Calculations on CdAu2GeSe2Te2 in Fmm2, no. 42 with DFT-PBEsol yield an energy of formation of -0.08 eV/atom.

Calculations on RbB3S5 in P1, no. 1 with rSCAN (remark: doubtful: it includes the strain energy of another functional's geometry) yield an energy of formation of -0.76 eV/atom.

With DFT (LDA), we obtain for NbTi2Sb in P4/mmm, no. 123 (remark: doubtful: it includes the strain energy of another functional's geometry) an energy of formation of -0.37 eV/atom.

Calculations on Sn5Si10C in P3m1, no. 156 with MACE-MPA-0 (machine-learned potential) yield an energy of formation of 0.24 eV/atom.

With PET-MAD-S 1.6 (machine-learned potential), we obtain for Al6Sn4TiHf in I-42m, no. 121 an energy of formation of -0.13 eV/atom.

Calculations on Pd3Nb2S8 in P-3m1 with PET-MAD-S 1.6+D3(BJ) (machine-learned potential) yield an energy of formation of -0.71 eV/atom.

With DFT-HSE06, we obtain for Cu2BaO4 in I41/a, no. 88 (remark: doubtful: it includes the strain energy of another functional's geometry) an energy of formation of -1.17 eV/atom.

With DFT-PBEsol, we obtain for SnMg5S5Se in Pm, no. 6 an energy of formation of -1.24 eV/atom.

Calculations on C10H10AuN2Se8 in P-1, no. 2 with r2SCAN+D3(BJ) yield an energy of formation of 0.10 eV/atom.

With DFT (LDA), we obtain for RhCu2Al4 in Cmmm an energy of formation of -0.51 eV/atom.

With DFT-PBEsol, we obtain for CoRu4Zr5 in P4/mmm, no. 123 an energy of formation of -0.57 eV/atom.

With DFT-PBEsol, we obtain for Cu2SrO2 in I41/amd, no. 141 an energy of formation of -1.41 eV/atom.

Calculations on V2Nb2B3 in C2/m, no. 12 with DFT (LDA) (remark: doubtful: it includes the strain energy of another functional's geometry) yield an energy of formation of -0.39 eV/atom.

With DFT-PBEsol, we obtain for Pb5S3SeTe in R3m an energy of formation of -0.50 eV/atom.

Calculations on ThCs2I6 in Fm-3m, no. 225 with DFT-HSE06 (remark: doubtful: it includes the strain energy of another functional's geometry) yield an energy of formation of -1.67 eV/atom.

Calculations on C10Br8 in P21/c with HSE06+D3(BJ) (remark: doubtful: it includes the strain energy of another functional's geometry) yield an energy of formation of 0.14 eV/atom.